Calculated properties

[r2SCAN+rVV10] W2O3IBr3 (#8): mean I NN distance = 2.794 Å, mean Br NN distance = 2.537 Å
[r2SCAN] CsHgBrICl (#11): mean I NN distance = 2.760 Å, mean Cl NN distance = 2.492 Å
[HSE06] Cs4Pb2Cl4IBr3 (#38): mean I NN distance = 3.240 Å
[PBEsol] RbNbI4Cl2 (#2): mean I NN distance = 2.755 Å
[HSE06] CsPbIBr2 (Pmn21): mean I NN distance = 3.156 Å
[PBEsol] RbNbI5Cl (#1): mean I NN distance = 2.749 Å